Simulation summary

substitutional Cl on an Si site at the coincidence interface between tetragonal MoSi2(110) and TiN(001), substituting for Si 1.4 Å from the interface plane, one solute atom per 1.06 nm², matched at 6:12 surface cells, rotated by 1.7°, TiN strained by 2.7% and -3.8%
functional: DFT (r2SCAN)
remark: not checked against measurements; an idealized interface, with no sites tried inside the TiN
segregation energy E_seg (zero: solute substituting in bulk MoSi2, negative: bound): -2.75 eV

Mn substituting for Si at the (211) twin boundary in C11b MoSi2, substituting for Si 2.5 Å from the boundary plane, one solute atom per 0.85 nm²
functional: DFT (r2SCAN)
remark: not checked against measurements
segregation energy E_seg (zero: solute substituting in bulk MoSi2, negative: bound): -0.33 eV

Co_Mo substitution at the coincidence-site-lattice interface between tetragonal MoSi2(110) and β-Si3N4(0001), substituting for Mo 1.1 Å from the interface plane, one solute atom per 0.53 nm², matched at 3:1 surface cells, rotated by 29.9°, Si3N4 strained by 3.1% and 2.8%
functional: DFT (r2SCAN)
remark: not checked against measurements; an idealized interface, with no sites tried inside the Si3N4
segregation energy E_seg (zero: solute substituting in bulk MoSi2, negative: bound): -2.61 eV